Calculated properties

* polar orthorhombic zirconium oxide, K replacing Zr: r2SCAN with HSE06 band edges + a polaron self-interaction correction (remark: a charge may not be stable; the host's gap may be too narrow; the carriers probably lie mostly on the host's atoms) transition level ε(-/2-) measured from the VBM 1.43 eV, transition level ε(-/2-) measured down from the CBM 4.07 eV, transition level ε(2-/3-) measured from the VBM 1.59 eV, transition level ε(2-/3-) measured down from the CBM 3.90 eV
* oxygen substituting for selenium in a free-standing black-phosphorus-like puckered SnSe monolayer: r2SCAN+rVV10+SOC (remark: one charge is never the lowest in HSE06 (negative U); such values missed their lab check) transition level ε(0/-) measured from the VBM 1.47 eV, transition level ε(0/-) measured down from the CBM -0.17 eV, defect level ε(0/-1) with respect to the vacuum level -3.17 eV, transition level ε(-/2-) measured from the VBM 1.44 eV, transition level ε(-/2-) measured down from the CBM -0.14 eV, defect level ε(-1/-2) with respect to the vacuum level -3.21 eV
* Zn substitutional at the Sn site of freestanding single-layer 1T-SnSe₂: HSE06 (remark: one charge is never the lowest in HSE06 (negative U); a charge is only barely stable; such values missed their lab check) transition level ε(-/2-) measured from the VBM 1.36 eV, transition level ε(-/2-) measured down from the CBM 0.16 eV, defect level ε(-1/-2) with respect to the vacuum level -5.21 eV
* C substituting for S in free-standing monolayer 2H-MoS₂: dielectric-dependent range-separated hybrid r2SCAN (remark: a charge is only barely stable; such values missed their lab check) transition level ε(+/0) measured from the VBM 0.07 eV, transition level ε(+/0) measured down from the CBM 2.69 eV, defect level ε(+1/0) with respect to the vacuum level -6.59 eV
* O_i in a-In-Zn-O (In:Zn = 1:1), at a site where it rests at charge 0 as a peroxide ion, with O bonded to Zn at 2.04 Å, In at 2.21 Å, Zn at 2.27 Å, and O bonded to Zn at 2.07 Å, In at 2.17 Å, Zn at 2.28 Å: HSE06 (remark: a learned potential made the glass; not checked against measurements, and a related check on crystals missed; one site in one model) transition level ε(0/2-) measured from the VBM 1.47 eV
* alpha-trisilicon tetranitride, Ti replacing Si, Wyckoff 6c, CN = 4 (N), d_avg = 1.74 Å: r2SCAN with HSE06 band edges (remark: less sure for a partly filled d or f shell; may be too deep; the carriers may be the host's own; a charge may not be stable; the host's gap may be too narrow; this method missed its lab check) transition level ε(-/2-) measured from the VBM 5.63 eV, transition level ε(-/2-) measured down from the CBM 0.50 eV
* tetragonal PbTiO3 in P4mm, Hf on Pb's site: HSE06 (remark: spin-orbit coupling matters here, and is left out; less sure for a partly filled d or f shell; the host's gap is unsure) transition level ε(2+/+) measured from the VBM 2.65 eV, transition level ε(2+/+) measured down from the CBM 0.50 eV
* h-BN in P63/mmc, interstitial Co: G0W0@r2SCAN + r2SCAN+rVV10 relaxation energies (remark: a lower state may be missing; less sure for a partly filled d or f shell; the host's gap may be too narrow; not converged with the cell's size; not checked against measurements) transition level ε(0/-) measured from the VBM 4.85 eV
* CuAu-ordered GaAlAs₂, Cl replacing As, ordered phase of the alloy: DD-RSH-CAM (remark: a less sure level) transition level ε(2+/0) measured from the VBM 1.27 eV, transition level ε(2+/0) measured down from the CBM 0.76 eV
* cubic yttrium(III) oxide in Ia3̄, cubic, O self-interstitial neighboring an O self-interstitial, lowest-energy structure taken separately for each charge: HSE06 (remark: not checked against measurements) transition level ε(0/2-) measured from the VBM 1.92 eV, pressure coefficient of the (0/-2) charge transition level with respect to the valence band edge 11 meV/GPa, pressure derivative of the (0/-2) level depth below the conduction-band minimum 18 meV/GPa
* 4H-carborundum, K replacing C, site 2b, first coordination shell 4 × Si, average site–Si distance 1.88 Å: HSE06 (remark: the host's gap may be too narrow) transition level ε(-/2-) measured from the VBM 2.78 eV, transition level ε(-/2-) measured down from the CBM 0.36 eV
* wurtzite aluminium nitride in P6₃mc, hexagonal, Al vacancy neighboring Y replacing Al, spin state with total moment 2 μB for defect charge +1 and 3 μB for defect charge 0, metastable form of the defect at charge 0: HSE06 (remark: the same atoms are lower as another defect; a lower electronic state was found) transition level ε(+/0) measured from the VBM 3.33 eV, transition level ε(+/0) measured down from the CBM 2.27 eV